Computed values

We ran r2SCAN+rVV10 on monoclinic Sc2GeTe4 (space group #12) and found that its upshift of the highest-wavenumber Raman line at 1% compressive linear strain is 6.42 cm-1.

When tetragonal LaPd2GeSb (space group #129) is calculated with r2SCAN+rVV10, the upshift of the highest-wavenumber Raman line at 1% compressive linear strain is 15.4 cm-1.

When ZrCo2Si2 (space group I4/mmm) is calculated with PBEsol, the upshift of the highest-wavenumber Raman line at 1% compressive linear strain is 29.9 cm-1.

We ran r²SCAN on tetragonal Y2Ni4AlSi3 (space group #115) and found that its upshift of the highest-wavenumber Raman line at 1% compressive linear strain is 21.3 cm-1.